crystal  symmetry  method  band gap Eg including spin-orbit coupling (r2SCAN) [eV]
Na2LiInP2  Ibam  r2SCAN + spin-orbit coupling  1.39
Na3K2P3O10  C2/c  r2SCAN + spin-orbit coupling  5.23
BaAlF5 (barium pentafluoroaluminate)  C2/c  r2SCAN + spin-orbit coupling  7.65
BiY3S6  R-3  r2SCAN + spin-orbit coupling  1.77
Ac2PbCaO6  P21/c  r2SCAN + spin-orbit coupling  2.90
LaOSe  Cmce  r2SCAN + spin-orbit coupling  0.91
Ga2InRbBr8  P-3  r2SCAN + spin-orbit coupling  3.06
ScNaAt4  P2/m  r2SCAN + spin-orbit coupling  0.76
CaRbSb  P4/nmm  r2SCAN + spin-orbit coupling  2.04
C20H22N2O  P1  r2SCAN + spin-orbit coupling  3.49
MoScO4Cl  P4/nmm  r2SCAN + spin-orbit coupling  3.38
CsKCd2F6  P4/mmm  r2SCAN + spin-orbit coupling  4.00
Pb2LiSbTe4  P2/m  r2SCAN + spin-orbit coupling  0.00
BeBaPH  P3m1  r2SCAN + spin-orbit coupling  1.73
Na2KRbBr4  P2/m  r2SCAN + spin-orbit coupling  4.77
C12H10N4O2  C2/c  r2SCAN + spin-orbit coupling  3.53